With r2SCAN+rVV10, we obtain for CePdI6 (P-31m) a nearest neighbours (Pd–I) of 2.84 Å and a nearest neighbours (Ce–I) of 3.01 Å.
With r²SCAN, we obtain for Rb3Np(PO4)2 (C2/m) a nearest neighbours (P–O) of 1.52 Å, a nearest neighbours (Np–O) of 2.37 Å and a nearest neighbours (Rb–O) of 2.77 Å.
Calculations on Sc4HfZn5 (P4/mmm) with r²SCAN yield a nearest neighbours (Hf–Zn) of 2.86 Å and a nearest neighbours (Sc–Zn) of 2.87 Å.
Calculations on PtIn2I8 (C2/m) with r2SCAN+rVV10 yield a nearest neighbours (Pt–I) of 2.63 Å and a nearest neighbours (In–I) of 2.66 Å.
With r²SCAN, we obtain for Sr6PdAu (R-3) a nearest neighbours (Sr–Pd) of 3.04 Å and a nearest neighbours (Sr–Au) of 3.12 Å.
With r²SCAN, we obtain for Sr2Mg3AlSn4 (P-4m2) a nearest neighbours (Mg–Sn) of 2.77 Å, a nearest neighbours (Al–Sn) of 2.88 Å and a nearest neighbours (Sr–Mg) of 3.67 Å.
Calculations on Ba12CaAg6 (Im-3) with r²SCAN yield a nearest neighbours (Ag–Ag) of 2.83 Å, a nearest neighbours (Ba–Ag) of 3.34 Å and a nearest neighbours (Ba–Ca) of 4.39 Å.
With r²SCAN, we obtain for Sc3Zr2Sb3 (P63/mcm) a nearest neighbours (Sc–Sb) of 2.87 Å and a nearest neighbours (Zr–Zr) of 2.92 Å.
With r²SCAN, we obtain for ScNi6Ga6 (Immm) a nearest neighbours (Ni–Ga) of 2.44 Å and a nearest neighbours (Sc–Ga) of 2.73 Å.
Calculations on Mg3ZnN (Pm-3m) with r²SCAN yield a nearest neighbours (Mg–N) of 2.12 Å and a nearest neighbours (Mg–Zn) of 3.00 Å.
Calculations on SrTaON2 (C2/m) with r²SCAN yield a nearest neighbours (N–N) of 1.36 Å, a nearest neighbours (Ta–O) of 1.87 Å, a nearest neighbours (Ta–N) of 1.96 Å and a nearest neighbours (Sr–O) of 2.45 Å.
With r2SCAN+rVV10, we obtain for RbAgNpS3 (Cmcm) a nearest neighbours (Ag–S) of 2.47 Å, a nearest neighbours (Np–S) of 2.74 Å and a nearest neighbours (Rb–S) of 3.31 Å.